single Cu adatom at an Si-substituted A-type step of Cu(111), with every second edge atom replaced by Si
functional: transition-state theory on PBEsol with r²SCAN+rVV10's prefactor
remark: the same calculation in r2SCAN+rVV10 missed its lab check on barriers; the added element's arrangement is assumed; only a scale, as the barrier is under 3 kT
terrace hopping rate per path at 100 °C: 1.2e+11 s⁻¹
terrace hopping rate per path at 250 °C: 2.7e+11 s⁻¹
terrace hopping rate per path at 400 °C: 4.2e+11 s⁻¹

a single Cu adatom at a B step (with a triangular microfacet) of Rh(111)
functional: transition-state theory on r²SCAN+rVV10 with PBEsol's prefactor
remark: this method missed its lab check on barriers; the slab's magnetism may be an artefact; only a scale, as the barrier is under 3 kT
terrace hopping rate per path at 250 °C: 1.2e+11 s⁻¹
terrace hopping rate per path at 400 °C: 2.3e+11 s⁻¹

a single Ta adatom at an A step (with a square microfacet) of Ru(0001)
functional: transition-state theory on PBEsol
remark: the same calculation in r2SCAN+rVV10 missed its lab check on barriers
terrace hopping rate per path at 25 °C: 10000 s⁻¹
terrace hopping rate per path at 100 °C: 490000 s⁻¹
terrace hopping rate per path at 250 °C: 3.9e+07 s⁻¹
terrace hopping rate per path at 400 °C: 4.4e+08 s⁻¹